Simulation summary

clean Si(100)-p(2×2) with buckled dimers, C atom (in C2H6N; bonded to 3 H and N; one of 2 alike) of reacted SiH3(NMe2) (split into SiH3 (on Si) and C2H6N (on Si)), at a coverage of 0.85/nm² by PBEsol ΔSCF on r2SCAN+rVV10 geometries (remark: its lab check passed, but had no case like this; other products may be lower) -> binding energy E_b of the carbon 1s level with respect to the vacuum level of the surface without adsorbates (calibrated to one measured line) 290.47 eV
gaseous bis(1-dimethylamino-2-methyl-2-propoxo)germanium (Ge(dmamp)2), C atom (bonded to 2 H, N and C; C-N 1.47 Å, C-C 1.56 Å), isolated molecule by RPBE ΔSCF on r2SCAN+rVV10 geometries -> C 1s BE (vs. E_vac, one-point calibration to experiment) 290.61 eV, C 1s XPS peak shift in binding energy, referenced to C with 4 bonded H neighbours in CH4 vapour -0.23 eV
clean (110) surface of tungsten, C atom (in C6H15O3Si; bonded to 2 H, O and C; C-O 1.44 Å, C-C 1.51 Å; one of 2 alike) of reacted Si(OEt)4 (split into C6H15O3Si (on W) and C2H5O (on W)), at a coverage of 0.88/nm² by PBEsol ΔSCF on r2SCAN+rVV10 geometries (remark: its lab check passed, but had no case like this; other products may be lower) -> E_B(C 1s) (E_F = 0, calibrated to one experimental line) 286.24 eV
clean (0001) face of Al2O3 in the alpha phase, C atom (in C4H10AlO; bonded to 3 H and Al, and to Al of the surface) of reacted AlMe2(OiPr) (split into C4H10AlO (on Al and O) and CH3 (on Al)), at a coverage of 0.73/nm² by r2SCAN ΔSCF on r2SCAN+rVV10 geometries (remark: its lab check passed, but had no case like this; other products may be lower) -> binding energy E_b of the carbon 1s level with respect to the vacuum level of the surface without adsorbates (calibrated to one measured line) 289.76 eV
clean (111) surface of copper, C atom (bonded to 2 H and 2 C) of intact adsorbed Si(nPr)(OMe)3, at a coverage of 0.67/nm² by PBEsol ΔSCF on r2SCAN+rVV10 geometries (remark: its lab check passed, but had no case like this) -> E_B(C 1s) (E_F = 0, calibrated to one experimental line) 284.88 eV
clean NiSi(010) slab (Miller indices referred to the Pnma cell with b shortest), C atom (in CO; bonded to O, and to Ni of the surface) of reacted Cr(CO)6 (split into C5CrO5 (on Ni and Si) and CO (on Ni)), at a coverage of 0.89/nm² by RPBE ΔSCF on r2SCAN+rVV10 geometries (remark: its lab check passed, but had no case like this; the thin slab distorts; the surface is metastable, as it has a lower form; other products may be lower) -> E_B(C 1s) (E_F = 0, calibrated to one experimental line) 285.95 eV
bare Ru(0001), C atom (in CO; bonded to O, and to Ru of the surface) of reacted COS (split into CO (on Ru) and S (on Ru)), coverage 0.99 per nm² by PBEsol ΔSCF on r2SCAN+rVV10 geometries (remark: its lab check passed, but had no case like this; other products may be lower) -> E_B(C 1s) (E_F = 0, calibrated to one experimental line) 285.64 eV
α-cristobalite SiO2(101) with 4.9 single silanols per nm², C atom (in C10H18HfNO; bonded to H, O and 2 C) of the adsorbed product of the step O-Hf(C5H5)(NMe2)2* + iPrOH → O-Hf(C5H5)(NMe2)(OiPr)* + HNMe2 (earlier: HfCp(NMe2)3 binds at O-H and loses NMe2 as HNMe2), coverage 0.61 per nm² by PBEsol ΔSCF on r2SCAN+rVV10 geometries (remark: its lab check passed, but had no case like this; the product may have lower forms) -> binding energy E_b of the carbon 1s level with respect to the vacuum level of the surface without adsorbates (calibrated to one measured line) 291.89 eV